1. Si(100)-(2×1):H with one H on each dimer atom, etch step (*Si)2(*SiH)Si(OH) + H2O(g) + H2O(g) → (*Si)2Si(OH)2 + *SiH2 + H2O(g) (H2O breaking the Si-Si dimer bond, with a second H2O as the proton's relay), 1.18 nm^2 surface supercell: ωB97M-V//r2SCAN+rVV10 (remark: r2SCAN+rVV10 missed its lab check on barriers) activation barrier (from the adsorbed state) 1.35 eV, transition-state energy (relative to the separated reactants) 0.52 eV, reverse barrier (from the adsorbed products) 1.93 eV
2. hcp Ru(0001) / 7 atomic planes of N-terminated rock-salt TiN(111) / fcc Rh(111) junction, bottom layer first, near-coincidence cell with 9, 7 and 9 surface unit cells, strain no more than 1.4%, twist angles between neighbouring crystals' close-packed directions θ_1 = 19°, θ_2 = 19°: r²SCAN (remark: an idealized interface) interlayer spacing (between the lower Ru and the TiN) 1.77 Å, shortest Ru-N distance (between the lower Ru and the TiN) 2.00 Å, shortest Ru-Ti distance (between the lower Ru and the TiN) 2.83 Å
3. the reaction Ti(CH3)(Cp)* → Ti(CH3)* + (Cp)* on N/Ti-terminated TiN(100): RPBE//rev-vdW-DF2 (remark: this method puts whole depositions too far uphill) reaction energy (each species adsorbed separately) 2.15 eV
4. zinc-blende AlAs (F-43m), F on As's site, with the pure elements as reservoirs: r2SCAN with HSE06 band edges (remark: not checked against measurements) formation energy with Fermi level in mid gap -1.05 eV, most stable charge with Fermi level in mid gap 0.00 e
5. reaction cyclo[CH2CHCHCHCHCH]* → C6H6* + H* on Si-terminated Mo3Si(110): r2SCAN+rVV10//rev-vdW-DF2 (remark: the same calculation in rev-vdW-DF2 missed its lab check) activation barrier from the adsorbed reactant 1.29 eV
6. V_O + 2 H near the a-HfO2/a-In3GaZn2O8 interface, depth in a-In3GaZn2O8 = 6.4 Å, relative to interface 1: HISS (remark: one site in one model; a lower structure may be missing; the passivant doesn't stay bonded at the defect; not checked against measurements) binding energy (positive if bound) relative to 2 free H atoms (Fermi level at the VBM of amorphous In3GaZn2O8) 10.60 eV, binding energy (positive if bound) relative to 2 free H atoms (Fermi level at mid-gap of amorphous In3GaZn2O8) 7.42 eV
7. Si–O scission by 2 HF(aq) in the Si(OH)3-OSiH3 cluster representing SiO2, 3 additional explicit water molecules, 1 M preassociated etchant, associative pathway: ωB97M-V/SMD//B3LYP-D4 (remark: this method missed its lab check) Gibbs energy of the reactant complex relative to the separated reactants (25 °C) 21.9 kJ/mol, Gibbs energy of the first transition state relative to the separated reactants (Si-F forms and H transfer, 25 °C) 57.1 kJ/mol, Gibbs energy of the first intermediate relative to the separated reactants (adduct, 25 °C) 43.0 kJ/mol, Gibbs energy of the second transition state relative to the separated reactants (3 H transfers, 25 °C) 48.8 kJ/mol, Gibbs energy of the second intermediate relative to the separated reactants (adduct, 25 °C) 40.9 kJ/mol, Gibbs energy of the product complex relative to the separated reactants (25 °C) 11.0 kJ/mol
8. gas-phase reaction InH2(vinyl) → InH2 + vinyl: PBE0-D3(BJ) (remark: not checked against measurements) bond dissociation enthalpy at 298 K 292.2 kJ/mol, reaction entropy at 298 K and 1 bar 158 J/(mol K)
9. MnP-type NiSi, Sb_Si center: r²SCAN (remark: not checked against measurements) lowest principal value of the elastic dipole (positive if it expands the crystal) 10.2 eV, middle principal value of the elastic dipole (positive if it expands the crystal) 13.0 eV, highest principal value of the elastic dipole (positive if it expands the crystal) 13.1 eV
10. the Σ3 (11 11 -1)/(115)[1-10] asymmetric tilt grain boundary in fcc Al: PBEsol + Landauer transport (remark: the same calculation in r2SCAN missed its lab check) specific resistance 0.224 fΩ m², mean electron reflection probability (incident from the (11 11 -1) grain) 23.0 %, mean electron reflection probability (incident from the (115) grain) 27.0 %, Landauer conductance per area 1.115 ×10¹⁵ S/m²
11. the reaction CH2NH* → CHNH* + H* on Al/Ni-terminated NiAl(110): rev-vdW-DF2 (remark: not checked against measurements) reaction energy (each species adsorbed separately) -0.06 eV
12. fluorinated w-ZnO(10-10) (11.9 F/nm²), reaction Zn(NMe3)* + 2 F* → Zn vacancy + ZnF2(NMe3)(g) at a top Zn atom (originally bonded to 4 F and 1 O), 1.34 nm^2 surface supercell: ωB97M-V//r2SCAN+rVV10 (remark: not checked against measurements; a state may be metastable; the surface is metastable, as it has a lower form) desorption energy of the etch product 2.83 eV
13. an isolated pair of neutral N and Hf atoms, lowest electronic state found, relative to the separate atoms: scalar-relativistic r2SCAN (remark: not checked against measurements) interaction energy (0.2 Å apart) 8008.4 eV, interaction energy (0.25 Å apart) 4872.1 eV, interaction energy (0.3 Å apart) 3167.2 eV, interaction energy (0.35 Å apart) 2127.2 eV, interaction energy (0.4 Å apart) 1464.3 eV, interaction energy (0.45 Å apart) 1035.5 eV
14. isolated Co⁰–Hg⁰ atom pair, collision: head-on, energy: CM frame, electronic state: lowest found: scalar-relativistic MP2 (remark: not checked against measurements) distance of closest approach (at 1 eV) 2.093 Å, distance of closest approach (at 3 eV) 1.915 Å
15. hydroxylated α-Al2O3(0001), with 15.3 bridging OH per nm², band of the antisymmetric Mo-F stretch of F bonded to Mo (4 modes per cell) at the reacting site before the step O-MoF5* + H2O → O-MoF4(OH)* + HF (earlier: MoF6 binds at O-H and loses F as HF), 1.4 nm² cell: r2SCAN+rVV10 (remark: such values missed their lab check in r2SCAN+rVV10; less sure, as it couples to atoms that were held) harmonic wavenumber of the band's lowest mode 567 cm-1, harmonic wavenumber of the band's highest mode 628 cm-1, harmonic wavenumber (as seen by a field normal to the surface) 601 cm-1, harmonic wavenumber (as seen by a field parallel to the surface) 617 cm-1
16. vanadium on B's site in free-standing monolayer h-BN: r2SCAN+rVV10 (remark: depends on the cell's size; a lower bound, as the guest's own compounds aren't counted; not checked against measurements) formation energy when neutral (B-rich, with V from bcc V) 4.48 eV, formation energy when neutral (N-rich, with V from bcc V) 1.79 eV
17. polar orthorhombic (space group No. 29, Pca2_1) ZrO2 containing Mo on 12.5% of cation sites and compensating cation-site vacancies on 6.25% of cation sites, zero pressure, single Zr26Mo4O64 SQS realization, uniform (no nucleation or domain walls) switching via Pbcm with through-plane O displacement past the cations: r²SCAN (remark: the same calculation in r2SCAN+rVV10 missed its lab check; real films switch at far lower fields) intrinsic coercive field from the path's steepest slope (forward) 27.6 MV/cm, intrinsic coercive field from the path's steepest slope (backward) 20.7 MV/cm
18. gas-phase dissociative electron attachment e⁻ + MoO(Me-amd)2 → MoO(Me-amd) + Me-amd⁻, Me-amd: N,N'-dimethylacetamidinato: PBE0-D3(BJ)//ωB97X-D3(BJ) (remark: not checked against measurements) thermochemical threshold energy at 0 K 2.92 eV
19. aqueous-phase Si–O bond scission by HF + H3O⁺ in the SiO2 model cluster SiF3-OSiF3, 3 additional explicit water molecules, 1 M preassociated etchant, associative pathway: LC-ωPBE-D3(BJ)/SMD//B3LYP-D4 (remark: this method missed its lab check) Gibbs energy of the reactant complex relative to the separated reactants (25 °C) 38.6 kJ/mol, Gibbs energy of the first intermediate relative to the separated reactants (adduct, 25 °C) 20.1 kJ/mol, Gibbs energy of the second transition state relative to the separated reactants (Si-O forms, 25 °C) 31.6 kJ/mol, Gibbs energy of the second intermediate relative to the separated reactants (adduct, 25 °C) 20.5 kJ/mol, Gibbs energy of the third transition state relative to the separated reactants (H transfer, 25 °C) 36.9 kJ/mol, Gibbs energy of the third intermediate relative to the separated reactants (adduct, 25 °C) 29.6 kJ/mol
20. HfZrO4 (P21), N on O's site, an ordered alloy, on the 2a site with 2 Zr + 1 Hf + 1 O neighbours at a mean 2.21 Å, in the growth that favours it most, with chemical potentials relative to the elements of -1.03 eV for N and -4.13 eV for O: r2SCAN with HSE06 band edges (remark: not checked against measurements) formation energy with Fermi level in mid gap 1.56 eV
21. CF2 on the pristine bixbyite Y2O3 (111) surface, coverage 0.52 per nm², reacted: split into CO (with O from the surface, on Y) and 2 × F (on Y), 2 C-F bonds opened: HSE06-D3//r2SCAN+rVV10 (remark: not checked against measurements; other products may be lower) reactive adsorption energy from the gas (negative if exothermic) -5.70 eV
22. Ruddlesden-Popper form of Sr5Ti4O13, (001) film at +2% biaxial strain, space group Cmc21, the ideal Ruddlesden-Popper cell's axes a ≤ b: LDA (remark: not checked against measurements; the cell is polar, so this may be a frozen ferroelectric's response) ionic polarization from formal charges 16.1 μC/cm²
23. gaseous TaO(OiPr)3: PBE0-D3(BJ) shortest Ta-O distance (centre to ligand) 1.727 Å, longest Ta-O distance (centre to ligand) 1.889 Å, intrinsic atomic orbital charge on the central Ta 1.74 e, Bader charge on the central Ta 2.84 e
24. monoclinic HfO2, V_Hf–Si_Hf, charge -3, spin 1/2, about C1 symmetry, nucleus: Hf with 7 O at 2.03 to 2.23 Å, 2.11 Å from the atom with the most spin: r2SCAN on HSE06 geometries (remark: the isotropic part lacks core polarization) isotropic ¹⁷⁷Hf hyperfine coupling a -26.5 MHz, axial ¹⁷⁷Hf hyperfine coupling b (A∥ = a + 2b) -0.50 MHz
25. elementary step Co(PF3)* + * → Co* + PF3* on CoSi(100) (Co/Si termination): optB88-vdW//rev-vdW-DF2 (remark: the same calculation in rev-vdW-DF2 missed its lab check) activation barrier from the adsorbed reactant 0.42 eV
26. a-In–Ga–Zn–O with cation ratio In:Ga:Zn = 2:1:3, Zn atom (neighbours O at 1.91, 1.97 and 2.08 Å; H at 1.61 Å; nearest metal Zn at 3.03 Å; 1.61 Å from the defect) at an O vacancy holding one H (charge -1; as H on metal; the missing O was bonded to 2 In and 1 Zn; nearest metals Zn at 1.8 Å, In at 2.1 Å, In at 2.3 Å, In at 3.3 Å and In at 3.4 Å): HSE06 on r2SCAN geometries (remark: such values missed their lab check; a learned potential made the glass; metals trap two of the electrons, and in HSE06 such forms are almost never as stable as charge +1; includes a lasting rearrangement of the glass; the sign means little, as η is near 1) quadrupole coupling C_Q of ⁶⁷Zn 26.3 MHz, field-gradient asymmetry η 0.90
27. H at an interstitial site in amorphous In-Ga-Zn oxide (In:Ga:Zn = 1:2:1 at. ratio), model 2 (171 atoms/cell): HSE06 + transition-state theory with r2SCAN prefactors (remark: a learned potential made the glass; the activation energy is too high, to judge by measurements) log10 of the defect's diffusivity in cm²/s (charge +1, at 100 °C) -19.9, log10 of the defect's diffusivity in cm²/s (charge +1, at 200 °C) -16.0, log10 of the defect's diffusivity in cm²/s (charge +1, at 300 °C) -13.5, log10 of the defect's diffusivity in cm²/s (charge +1, at 400 °C) -11.7
28. bare Cu(110) slab, reaction aniline → NHPh* + H* (by N-H scission), 1.08 nm² supercell, gas pressure 10 Pa: transition-state theory on rev-vdW-DF2//r2SCAN+rVV10 (remark: this method missed its lab check on sticking probabilities) Arrhenius activation energy of the reaction from the adsorbed state (250 °C) 1.02 eV, log10 of the rate constant of the reaction from the adsorbed state in s⁻¹ (250 °C) 3.4, log10 of the reverse rate constant in s⁻¹ (250 °C) 4.5, log10 of the reaction probability per collision (250 °C) -3.6
29. a-In-Zn-O (cation ratio In:Zn = 5:1), O atom (bonded to 4 In; 3.03 Å from the defect) (the higher in coupling of 2 such) at an O vacancy holding one H (charge +1; as H on metal; the missing O was bonded to 3 In and 1 Zn; nearest metals In at 2.0 Å, Zn at 2.5 Å, In at 2.6 Å, In at 2.8 Å and In at 3.0 Å): HSE06 on r2SCAN geometries (remark: such values missed their lab check; a learned potential made the glass) quadrupole coupling C_Q of ¹⁷O 2.54 MHz
30. orthorhombic (Pca2_1) Hf0.5Zr0.5O2(001) ferroelectric capacitor with W(110) electrodes at zero bias, 8 cation planes thick, ordered alloy, bcc W strained to fit the film, abrupt single-domain model, polarization counted from cubic fluorite, with 1/2 O removed and 1/2 F added for each outermost cation at its top interface, at the bottom electrode: r2SCAN+rVV10 (remark: this method missed its lab check; includes any change in the interface's bonding) change in the electron barrier on polarization switching (pointing away from the electrode minus toward it) -0.25 eV, change in the electron barrier on polarization switching (pointing away from the electrode minus toward it, scaled to a thick film) -0.23 eV, effective screening length -0.018 Å
31. O vacancy near the amorphous HfO2/amorphous In2O3 interface, depth in a-In2O3 = 0.6 Å, relative to interface 1: HSE06 (remark: one site in one model; shallow levels aren't counted; a lower structure may be missing) stable charge across the gap of amorphous In2O3 2 e
32. gaseous Hhfac, name: hexafluoroacetylacetone (enol): ωB97X-D3(BJ) zero-point energy 2.140 eV